When a S-on-O substitution adjacent to an Al-on-Si substitution in low quartz (O2Si) (charge +2, spin 1/2, about C1 symmetry, nucleus: Si with 3 O at 1.58 to 1.59 Å and 1 S at 2.35 Å, 2.35 Å from the atom with the most spin) is calculated with HSE06 (remark: the isotropic part lacks core polarization), the ²⁹Si principal hyperfine coupling constant (smallest in magnitude) is 18.4 MHz, the middle principal silicon-29 HFC value by magnitude is 19.0 MHz and the largest-magnitude principal component of A(²⁹Si) is 20.9 MHz. When Be on Si's site next to P on Si's site in 4H-SiC [P63mc] (4H polytype, charge 0, spin 1/2, on the hexagonal site of Si and the quasi-cubic site of Si, about C1 symmetry, nucleus: Si with 4 C at 1.86 to 1.90 Å, 1.86 Å from the atom with the most spin, the 2nd highest in isotropic coupling's size of 3 such) is calculated with HSE06 (remark: the isotropic part lacks core polarization), the ²⁹Si principal hyperfine coupling constant (smallest in magnitude) is 24.4 MHz, the middle principal silicon-29 HFC value by magnitude is 25.7 MHz and the largest-magnitude principal component of A(²⁹Si) is 27.7 MHz. We ran HSE06 on a vanadium-on-Si substitution in zincblende GeSi (an ordered alloy, charge -1, spin 1, about Td symmetry, nucleus: Si with 4 Ge at 2.39 to 2.41 Å, 3.94 Å from the atom with the most spin, mean of 12 alike) (remark: the isotropic part lacks core polarization) and found that its ²⁹Si principal hyperfine coupling constant (smallest in magnitude) is -7.19 MHz, its middle principal silicon-29 HFC value by magnitude is -7.22 MHz and its largest-magnitude principal component of A(²⁹Si) is -8.16 MHz. When Cu at an interstitial site adjacent to substitutional Ge in diamond cubic Si [Fd-3m] (charge 0, spin 1/2, about C2v symmetry, nucleus: Si with 4 Si at 2.35 to 2.39 Å and 1 Cu at 2.42 Å, 2.42 Å from the atom with the most spin, mean of 2 alike) is calculated with HSE06 (remark: probably depends on the cell's size; the isotropic part lacks core polarization), the ²⁹Si principal hyperfine coupling constant (smallest in magnitude) is -28.1 MHz, the middle principal silicon-29 HFC value by magnitude is -29.3 MHz and the largest-magnitude principal component of A(²⁹Si) is -29.4 MHz. When a Ge-on-Si substitution adjacent to a Ge-on-Si substitution in beta-N4Si3 (charge -1, spin 1/2, about C1 symmetry, nucleus: Si with 4 N at 1.66 to 1.74 Å, 3.07 Å from the atom with the most spin) is calculated with HSE06 (remark: this charge is never the stable one; the isotropic part lacks core polarization), the ²⁹Si principal hyperfine coupling constant (smallest in magnitude) is -36.2 MHz, the middle principal silicon-29 HFC value by magnitude is -36.3 MHz and the largest-magnitude principal component of A(²⁹Si) is -50.0 MHz. We ran HSE06 on a N-on-O substitution adjacent to an Al-on-Si substitution in hafnon (HfO4Si) (charge +3, spin 1/2, about C1 symmetry, nucleus: Si with 4 O at 1.62 to 1.64 Å, 3.02 Å from the atom with the most spin) (remark: the isotropic part lacks core polarization) and found that its ²⁹Si principal hyperfine coupling constant (smallest in magnitude) is 0.44 MHz, its middle principal silicon-29 HFC value by magnitude is 0.48 MHz and its largest-magnitude principal component of A(²⁹Si) is -0.98 MHz. We ran HSE06 on a C-on-N substitution adjacent to a C-on-N substitution in sinoite (N2OSi2) (charge 0, spin 1, about C1 symmetry, nucleus: Si with 1 O at 1.62 Å, 2 N at 1.72 to 1.73 Å and 1 C at 1.80 Å, 4.15 Å from the atom with the most spin) (remark: the isotropic part lacks core polarization) and found that its ²⁹Si principal hyperfine coupling constant (smallest in magnitude) is 16.3 MHz, its middle principal silicon-29 HFC value by magnitude is 17.9 MHz and its largest-magnitude principal component of A(²⁹Si) is 18.5 MHz.